Computed values

Crystal & Space group & Theory & Remark & Result \\
\hline
Ba$_{8}$Cu$_{8}$O$_{19}$ & #1 & HSE06 & - & calculated energy band gap 0.00 eV \\
SrMg$_{2}$PtIn & #107 & r²SCAN & - & reflectance at 450 nm 54 %; reflectance at 550 nm 68 %; reflectance at 633 nm 71 %; reflectance at 650 nm 73 % \\
Th$_{3}$Ni$_{4}$Si$_{4}$ & #71 & r²SCAN & - & mean net atomic charge of Th from Bader analysis 1.76 e; mean net atomic charge of Ni from Bader analysis -0.74 e; mean net atomic charge of Si from Bader analysis -0.58 e \\
Cu8AlSi2 & Immm & r²SCAN & - & distance between the nearest copper and silicon atoms 2.37 Å; distance between the nearest copper and aluminum atoms 2.49 Å; Cu–Cu nearest-neighbor distance 2.49 Å \\
Zr$_{2}$IrGa$_{2}$ & #128 & r²SCAN & metallic, and in good metals electrons carry most of the heat & B/G 1.49; compressional wave velocity 5.33 km/s; transverse elastic wave velocity v$_{t}$ 3.17 km/s; Debye-averaged speed of sound 3.51 km/s; Debye temperature 402 K; minimum lattice thermal conductivity κ$_{min}$ 0.96 W m-1 K-1 \\
Sr$_{2}$Ga$_{3}$Al & #187 & r²SCAN & metallic, and in good metals electrons carry most of the heat & electronic thermal conductivity LσT at 300 K (Wiedemann–Franz) 24 W m-1 K-1; B/G 1.32; compressional wave velocity 4.62 km/s; transverse elastic wave velocity v$_{t}$ 2.84 km/s; Debye-averaged speed of sound 3.13 km/s; Debye temperature 314 K; minimum lattice thermal conductivity κ$_{min}$ 0.65 W m-1 K-1 \\
AgPO2F2 & C2/c & r²SCAN & - & D$_{calc}$ 3.68 g/cm3 \\
CaPmCuSe$_{3}$ & #11 & r2SCAN+rVV10 shifted to the HSE06 gap & - & 589 nm refractive index for polarization 33° off the c-axis 2.80; n$_{b}$(589 nm) 2.89; refractive index for 589 nm light polarised at an angle of 45° to the a-axis 2.92 \\